| Crystal | System | Functional | Remark | Result |
|---|---|---|---|---|
| bare Al(111) | ordered monolayer of the phosphonic acid C6H7O3P (R-PO(OH)2 → RPO3H* + ½ H2, R = phenyl), 4.15 molecules per nm², 2 per cell | BEEF-vdW on rev-vdW-DF2 geometries | not checked against measurements; a thicker slab binds a little more weakly | energy change per molecule on reaction of the gas with the uncoated surface (negative if energy is released) -2.42 eV |
| clean rutile TiO2 (110) surface | ordered monolayer of the thiol C12H10S (R-SH → RS* + H*, R = biphenyl-4-yl, H* on a surface anion), molecules packed at 3.49 per nm², 2 to a cell | rev-vdW-DF2 | not checked against measurements; sensitive to the slab's thickness | energy change per molecule on reaction of the gas with the uncoated surface (negative if energy is released) -1.30 eV; areal reaction energy ΔE/A (uncoated surface and gas as reference, ΔE < 0 favorable) -4.5 eV/nm² |
| bare tetragonal SrTiO3(001), SrO-ended | ordered monolayer of the thiol C18H38S (R-SH → RS* + H*, R = octadecyl, H* on a surface anion), 4.95 molecules per nm², 3 per cell | BEEF-vdW on rev-vdW-DF2 geometries | not checked against measurements; protons moved, so the layer isn't quite the equation's product | energy change per molecule on reaction of the gas with the uncoated surface (negative if energy is released) -2.13 eV |
| bare Cu2O(111) | ordered monolayer of the carboxylic acid C7HF5O2 (R-COOH → RCOO* + H*, R = pentafluorophenyl, H* on a surface anion), 2.15 molecules per nm², 2 per cell | optB88-vdW on rev-vdW-DF2 geometries | not checked against measurements; a non-stoichiometric surface may be more stable; protons moved, so the layer isn't quite the equation's product; includes a rearrangement of the surface | energy change per molecule on reaction of the gas with the uncoated surface (negative if energy is released) -2.10 eV |
| unmodified niobium (110) | ordered monolayer of the thiol C4H10S (R-SH → RS* + ½ H2, R = butyl), molecules packed at 4.34 per nm², 1 to a cell | BEEF-vdW on rev-vdW-DF2 geometries | not checked against measurements | energy change per molecule on reaction of the gas with the uncoated surface (negative if energy is released) -2.68 eV; substrate work function before coating 4.68 eV |
| adsorbate-free TiN(100) | ordered monolayer of the thiol C7H8S (R-SH → RS* + ½ H2, R = benzyl), molecules packed at 4.48 per nm², 2 to a cell | r2SCAN+rVV10 on rev-vdW-DF2 geometries | not checked against measurements | energy change per molecule on reaction of the gas with the uncoated surface (negative if energy is released) -1.67 eV; substrate work function before coating 2.79 eV |
| unmodified gold (111) | ordered monolayer of the alcohol C12H26O (R-OH → RO* + ½ H2, R = dodecyl), molecules packed at 3.92 per nm², 2 to a cell | rev-vdW-DF2 | not checked against measurements; without the herringbone reconstruction | energy change per molecule on reaction of the gas with the uncoated surface (negative if energy is released) -0.09 eV; areal reaction energy ΔE/A (uncoated surface and gas as reference, ΔE < 0 favorable) -0.3 eV/nm²; substrate work function before coating 5.49 eV |
| bare CoSi2(111), ending in a Si-Co-Si trilayer | ordered monolayer of the carboxylic acid C13H26O2 (R-COOH → RCOO* + ½ H2, R = dodecyl), 5.47 molecules per nm², 2 per cell | BEEF-vdW on rev-vdW-DF2 geometries | not checked against measurements; includes a rearrangement of the surface | energy change per molecule on reaction of the gas with the uncoated surface (negative if energy is released) -0.48 eV |
| adsorbate-free RuO2(110) | ordered monolayer of the phosphonic acid C6H7O3P (R-PO(OH)2 → RPO3H* + H*, R = phenyl, H* on a surface anion), molecules packed at 2.55 per nm², 1 to a cell | optB88-vdW on rev-vdW-DF2 geometries | not checked against measurements; r2SCAN+rVV10's magnetism here may be an artefact; without spin, though the layer may be magnetic | energy change per molecule on reaction of the gas with the uncoated surface (negative if energy is released) -4.02 eV |
| bare (010) facet of the β polymorph of Ga2O3 | ordered monolayer of the sulfonic acid C8H18O3S (R-SO3H → RSO3* + H*, R = octyl, H* on a surface anion), molecules packed at 4.37 per nm², 3 to a cell | rev-vdW-DF2 | not checked against measurements; the uncoated surface has a lower, rebuilt form | energy change per molecule on reaction of the gas with the uncoated surface (negative if energy is released) -3.26 eV; areal reaction energy ΔE/A (uncoated surface and gas as reference, ΔE < 0 favorable) -14.2 eV/nm² |
| adsorbate-free GaN(10-10) | ordered monolayer of the carboxylic acid C11H5F17O2 (R-COOH → RCOO* + H*, R = 1H,1H,2H,2H-perfluorodecyl, H* on a surface anion), molecules packed at 2.43 per nm², 2 to a cell | optB88-vdW on rev-vdW-DF2 geometries | not checked against measurements | energy change per molecule on reaction of the gas with the uncoated surface (negative if energy is released) -4.66 eV |
| unmodified nickel (111) | ordered monolayer of the thiol C12H26S (R-SH → RS* + ½ H2, R = dodecyl), molecules packed at 4.81 per nm², 1 to a cell | rev-vdW-DF2 | not checked against measurements | energy change per molecule on reaction of the gas with the uncoated surface (negative if energy is released) -2.59 eV; areal reaction energy ΔE/A (uncoated surface and gas as reference, ΔE < 0 favorable) -12.4 eV/nm²; substrate work function before coating 5.38 eV |